First-principles data

Crystal; Symmetry; Theory; Result
Zr2Pt2AlSb; I-42d; r2SCAN; "rms displacement of Sb along c at 298 K 0.067 angstrom; root mean square atomic displacement (Sb, ⊥ c, 298 K) 0.065 angstrom"
AgFeO2; C2/c; r²SCAN+U; "root-mean-square displacement of oxygen atoms along a at 298 K 0.079 angstrom; rms vibrational amplitude of O in the b direction at 298 K 0.079 angstrom; rms displacement of O along c at 298 K 0.081 angstrom"
CsAlF4·2H2O; C2/c, No. 15; r2SCAN; "root-mean-square displacement of fluorine atoms along a at 298 K 0.128 angstrom; rms vibrational amplitude of F in the b direction at 298 K 0.150 angstrom; rms displacement of F along c at 298 K 0.144 angstrom"
neodymium yttrium sulfide NdY3S6; P21/m, No. 11; r2SCAN; "root-mean-square displacement of sulfur atoms along a at 298 K 0.087 angstrom; rms vibrational amplitude of S in the b direction at 298 K 0.088 angstrom; rms displacement of S along c at 298 K 0.086 angstrom"